{"formula": "Tl₄OF₂", "sg": "C2/m", "xc": "DD-r2SCANH with spin-orbit coupling", "calculated band gap E_g [eV]": 1.88}